Computed values

Q: What does r2SCAN-D4/SMD//B3LYP-D4 give for the aqueous cleavage of the Ta-O bond of TaO(OH)2-OTaO(OH)2 (a cluster model of Ta2O5) by acid hydrolysis with H3O⁺ (3 further explicit waters, etchant at 1 mol/L, hydrolysis) (remark: this method missed its lab check; the metal has fewer neighbors than in many solids, so may react far more easily than its film; the metal may hold too few waters; ωB97M-V's barriers on metals are below measured ones; forms with a further bridge, which can be much lower, were left out)?
A: The effective activation Gibbs energy at 25 °C (maximum rise above the lowest preceding minimum, reactants included) is 69.2 kJ mol⁻¹ and the log10 of the per-bond transition state theory rate in s⁻¹ at 25 °C in 1 M etchant is 0.7.

Q: What does ωB97M-V/C-PCM//B3LYP-D4 give for the aqueous cleavage of the Si-O bond of Si(CH3)(OH)2-OSiH3 (a cluster model of a low-k organosilicate) by water (helped by acetic acid) (3 further explicit waters, etchant at 1 mol/L, an alternative to the lowest path found, associative path) (remark: this method missed its lab check)?
A: The effective activation Gibbs energy at 25 °C (maximum rise above the lowest preceding minimum, reactants included) is 103.4 kJ mol⁻¹.

Task: estimate the r2SCAN-D4/SMD//B3LYP-D4 result for the cleavage of the Hf–O bond by HF in water for the Hf(OH)3-OHf(OH)3 cluster model of HfO2 (4 further explicit waters, etchant at 1 mol/L, a path on which the metal first binds the new group) (remark: this method missed its lab check; the metal has fewer neighbors than in many solids, so may react far more easily than its film; the metal may hold too few waters; ωB97M-V's barriers on metals are below measured ones; forms with a further bridge, which can be much lower, were left out).
Answer: effective activation Gibbs energy at 25 °C (maximum rise above the lowest preceding minimum, reactants included) 48.1 kJ mol⁻¹ and log10 of the per-bond transition state theory rate in s⁻¹ at 25 °C in 1 M etchant 4.4

Q: What does ωB97M-V/SMD//B3LYP-D4 give for the aqueous cleavage of the Si-Si bond of Si(OH)3-SiH2F (a cluster model of silicon) by F⁻ (3 further explicit waters, etchant at 1 mol/L, an alternative to the lowest path found, associative path) (remark: this method missed its lab check)?
A: The effective activation Gibbs energy at 25 °C (maximum rise above the lowest preceding minimum, reactants included) is 44.4 kJ mol⁻¹.

Task: estimate the r2SCAN-D4/SMD//B3LYP-D4 result for the aqueous cleavage of the Si-Si bond of SiHF-Si on an edge of a ten-atom silicon cage capped with H, as on a (100) face (a cluster model of silicon), by HF with H3O⁺ (3 further explicit waters, etchant at 1 mol/L, its parts already together, associative path) (remark: this method missed its lab check; B3LYP-D4 and ωB97M-V disagree, so the saddle may be misplaced).
Answer: effective activation Gibbs energy at 25 °C (maximum rise above the lowest preceding minimum, reactants included) 100.8 kJ mol⁻¹ and common logarithm of the transition-state theory (TST) rate per bond per second with 1 molar pre-associated etchant at 25 °C -4.9

Task: estimate the ωB97M-V/C-PCM//B3LYP-D4 result for aqueous Sn-O scission with F⁻ as the etching species (Sn(OH)3-OSn(OH)3 cluster for SnO2) (6 further explicit waters, etchant at 1 mol/L, a path on which the metal first binds the new group) (remark: this method missed its lab check; rough, as its top isn't a saddle; the metal has fewer neighbors than in many solids, so may react far more easily than its film; the metal may hold too few waters; ωB97M-V's barriers on metals are below measured ones; forms with a further bridge, which can be much lower, were left out).
Answer: effective activation Gibbs energy at 25 °C (maximum rise above the lowest preceding minimum, reactants included) 49.9 kJ mol⁻¹ and log10 of the per-bond transition state theory rate in s⁻¹ at 25 °C in 1 M etchant 4.1

Task: estimate the ωB97M-V/SMD//B3LYP-D4 result for H2O2/F⁻ oxidation of the Ge-Ge bond in GeH(GeH3)(OH)-GeH3, a cluster model of germanium, in water (3 further explicit waters, etchant at 1 mol/L, its parts already together, an alternative to the lowest path found, multistep oxidation) (remark: this method missed its lab check; ωB97M-V's barriers for Ge and SiGe are far above those from measured etch rates).
Answer: effective activation Gibbs energy at 25 °C (maximum rise above the lowest preceding minimum, reactants included) 151.3 kJ mol⁻¹

Q: What does ωB97M-V/SMD//B3LYP-D4 give for the Ge-H bond cleavage of cluster GeH(SiH3)2-H (SiGe model) by OH⁻(aq) with N(CH3)4⁺(aq) (3 further explicit waters, etchant at 1 mol/L, its parts already together, an alternative to the lowest path found, direct path with no adduct) (remark: this method missed its lab check; ωB97M-V's barriers for Ge and SiGe are far above those from measured etch rates)?
A: The effective activation Gibbs energy at 25 °C (maximum rise above the lowest preceding minimum, reactants included) is 124.9 kJ mol⁻¹.